Computed values

HSE06+D3 run on CCl3F3Si (space group C2/m) finished: lowest optical phonon at the zone centre (negative if imaginary) = 18.48 cm⁻¹
PET-MAD-S 1.6 (machine-learned potential) run on Sc2AuIn3 (space group P3m1) finished: lowest optical phonon at the zone centre (negative if imaginary) = 64.46 cm⁻¹
PBEsol run on Ti2HfMoC4 (space group C2/m, no. 12) finished: lowest optical phonon at the zone centre (negative if imaginary) = 161.0 cm⁻¹
GFN1-xTB (tight binding) run on RhCu11 (space group C2/m) finished: lowest optical phonon at the zone centre (negative if imaginary) = 68.06 cm⁻¹
PBEsol run on Rh6PdCu (space group C2/m, no. 12) finished: lowest optical phonon at the zone centre (negative if imaginary) = 120.5 cm⁻¹
EAM (force field) run on TiWMo2Co12 (space group P-6m2, no. 187) finished: lowest optical phonon at the zone centre (negative if imaginary) = -66.07 cm⁻¹
PBEsol run on LiZnBN2 (space group I-4m2, no. 119) finished: lowest optical phonon at the zone centre (negative if imaginary) = 205.6 cm⁻¹, mean electronic relative permittivity = 3.880, long-wavelength refractive index (mean over directions) = 1.970, birefringence (extraordinary less ordinary index) = 0.281
MACE-MPA-0 (machine-learned potential) run on Zr5Se3S (space group Cm, no. 8) finished: lowest optical phonon at the zone centre (negative if imaginary) = 82.75 cm⁻¹
PBEsol run on Ag3HfF7 (space group Cm) finished: lowest optical phonon at the zone centre (negative if imaginary) = 31.03 cm⁻¹
MACE-MPA-0 (machine-learned potential) run on Hg8SeTe7 (space group Pmm2, no. 25) finished: lowest optical phonon at the zone centre (negative if imaginary) = 22.18 cm⁻¹
PBEsol run on Ca4SbAsBr2 (space group I-4m2, no. 119) finished: lowest optical phonon at the zone centre (negative if imaginary) = 39.58 cm⁻¹
Stillinger-Weber (force field) run on Cd3Zn4Te7 (space group Cm) finished: lowest optical phonon at the zone centre (negative if imaginary) = 42.70 cm⁻¹